Simulation summary

Crystal, Space group, Case, Theory, Eg (PBEsol) [eV], expt.
TiMoB4, "P6/mmm, hexagonal", compare: mixture, PBEsol, 0.00, -
WNiIr, "P21/m, monoclinic", compare: mixture, PBEsol, 0.00, -
Pb2S3, "Pnma, orthorhombic", compare: mixture, PBEsol, 0.00, -
MnHf3N3, "P4/mmm, tetragonal", compare: mixture, PBEsol, 0.00, -
Hf2Pd3, "P4/mmm, tetragonal", compare: mixture, PBEsol, 0.00, -
ThSi2-type BaGe2, "I41/amd, tetragonal", compare: structure, PBEsol, 0.00, "BaGe2 (orthorhombic, Pnma): band gap = 1.0 eV"
CrO2F2, "Fdd2, orthorhombic", compare: mixture, PBEsol, 2.58, -
LuYO3, "Cm, monoclinic", compare: mixture, PBEsol, 3.77, -
Bi2O3, "Iba2, orthorhombic", compare: structure, PBEsol, 1.98, Bi2O3 (P21/c): band gap = 2.8 eV (approximate)
CsTaTe3, "P63/mmc, hexagonal", compare: unasked, PBEsol, 0.00, -
LiF, -, compare: elements, PBEsol, 9.05, "band gap = 13.7 eV (single crystal, direct)"
LiTl2GaF6, "Fm-3m, cubic", compare: mixture, PBEsol, 4.12, -
Pt2SnSi, Pmn21, compare: mixture, PBEsol, 0.00, -
Hg2TiI6, "P-1, triclinic", compare: mixture, PBEsol, 0.78, -
RbAu, "Pm-3m, cubic", compare: elements, PBEsol, 0.00, -
ZnPdF6, "R-3, rhombohedral", compare: mixture, PBEsol, 1.65, -
Ti2GaC MAX phase, -, compare: mixture, PBEsol, 0.00, -